Calculated properties

Calculations on HfBiSb in P4/nmm (1 + 1 superlattice) with DFT-HSE06 yield an average volume per atom of 25.7 Å³ per atom.
Calculations on L10 CoPt in P4/mmm with PBEsol+DMFT yield a largest lasting magnetic moment of any d shell in the paramagnetic regime of 1.217 μ_B, a largest equal-time local magnetic moment of any d shell of 1.779 μ_B and a quasiparticle mass renormalization of 2.721.
Calculations on CuSF in C2/m with r2SCAN+D3(BJ) yield a formation energy from the elements of -0.80 eV per atom.
Calculations on Cu2Ni2InSb in P-4m2 (2 + 2 superlattice) with vdW-DF-cx yield a density of states within about 0.4 eV of the Fermi energy of 0.726 states/eV per atom.
With DFT-HSE06, we obtain for CaYSeS in P4mm (2 + 2 superlattice) a formation energy from the elements of -2.14 eV per atom.
Calculations on tetragonal calcium disilicide with PET-OMat-S (machine-learned potential) yield a modulus of rigidity (Hill average) of 28.35 GPa, an isotropic Young's modulus in the Voigt–Reuss–Hill (VRH) scheme of 73.95 GPa, a single-crystal elastic constant C11 of 81.11 GPa, a single-crystal elastic constant C12 of 41.14 GPa, a single-crystal elastic constant C13 of 45.99 GPa and a single-crystal elastic constant C33 of 170.1 GPa.
With DFT-PBEsol, we obtain for SnSiC in I-4m2 (remark: doubtful: it relaxed to a cell whose proportions differ from the given one's by over 8%) an average volume per atom of 16.6 Å³ per atom.
Calculations on ZrNi2SiGe in I4mm (1 + 1 superlattice) with SevenNet-l3i5 (machine-learned potential) yield a θD from the mean sound velocity of 344.3 K.
With DFT-PBEsol, we obtain for LaPdGa2Si in Imm2 a density of states within about 0.4 eV of the Fermi energy of 0.274 states/eV per atom.
With vdW-DF-C09, we obtain for paramontroseite vanadium(IV) oxide in Pnma a magnetic moment per atom of 0.33 Bohr magnetons per atom.
With DFT-PBEsol, we obtain for NbMoB4 in P6/mmm (1 + 1 superlattice) a formation energy from the elements of -0.57 eV per atom.
Calculations on Cr3Si-type Nb3Sb with DFT-PBEsol yield a density of states within about 0.4 eV of the Fermi energy of 0.744 states/eV per atom.
With DFT-HSE06, we obtain for CaCu2O3 in Pmmn an average volume per atom of 12.3 Å³ per atom.
With HSE06+D3, we obtain for a sheet of Te2As2S (two layers, turned 180°, Te over S) a calculated VBM–CBM gap of 1.21 eV.
Calculations on VCrN in P-31m (2 + 2 superlattice) with DFT-PBEsol yield a formation energy from the elements of -0.82 eV per atom.
With DFT-HSE06, we obtain for Mn4Fe2AlGa in Pmmm (2 + 2 superlattice) (remark: doubtful: it includes the strain energy of another functional's geometry) a formation energy from the elements of 0.29 eV per atom.